Simulation summary

Within PBEsol, Al1 As2 Ga2 In1 N2 [Pmm2] (superlattice with 2/2 periodicity) is found to have a mean distance from Al to its 2 nearest neighbours of 2.018 Å.